First-principles data

| formula | space group | system | theory | result |
|---|---|---|---|---|
| SrGaAlS4 | P4/nbm | Sn substituting for Al, 1 in 4 | DFT-r2SCAN | total spin moment per cell 1 Bohr magnetons; max. atomic spin moment ms 0.185 Bohr magnetons |
| ordered ScAs0.5Sb0.5 | P4/mmm, no. 123 | Se-for-As substitution, substitution level 1/8 | DFT-r2SCAN | electronic density of states near the Fermi level (within about 0.4 eV) 0.174 states/eV per atom |